Simulation summary

| Compound | Case | Method | Net magnetic moment [μB/atom] |
|---|---|---|---|
| CrPCl | 2D sheet, bilayer, 180° twist, P on top of P | DFT-HSE06 | 0.7 |